Q: What does PET-MAD-S 1.6 (machine-learned potential) give for a free-standing 2D crystal of MoReS₂Se₂ (biaxial in-plane strain ε = +0.75%)?
A: The E_strain is 1.201 meV per atom and the avg. in-plane σ_2D (tension > 0) is 0.834 N/m.

Task: estimate the GFN1-xTB (tight binding) result for Ag (space group No. 139).
Answer: energy relative to fcc 34.16 meV per atom

Task: estimate the PBE result for NbW2 (space group I4/mmm) (remark: without LO-TO splitting).
Answer: ω_max(Γ) 245 cm⁻¹

Task: estimate the MACE-MPA-0 (machine-learned potential) result for Sc₂ZrN₂S₂ (space group No. 187).
Answer: lowest ω_opt(Γ) (< 0 if imaginary) -106.8 cm⁻¹